{"formula": "K₂SiP₂", "sg": "Ibam", "xc": "r²SCAN+rVV10", "potassium electric field gradient (Vzz) [×10²¹ V/m²]": 1.99, "EFG asymmetry parameter η at the K site": 0.81, "absolute value of the nuclear quadrupole coupling constant of potassium [MHz]": 2.89, "frequency of the uppermost K NQR line [MHz]": 1.60, "silicon electric field gradient (Vzz) [×10²¹ V/m²]": 0.38, "EFG asymmetry parameter η at the Si site": 0.74}
{"formula": "SnGeO3", "sg": "R-3", "xc": "r²SCAN", "tin electric field gradient (Vzz) [×10²¹ V/m²]": -24.7, "EFG asymmetry parameter η at the Sn site": 0.29, "germanium electric field gradient (Vzz) [×10²¹ V/m²]": -3.36, "EFG asymmetry parameter η at the Ge site": 0.66, "absolute value of the nuclear quadrupole coupling constant of germanium [MHz]": 15.9, "frequency of the uppermost Ge NQR line [MHz]": 2.56}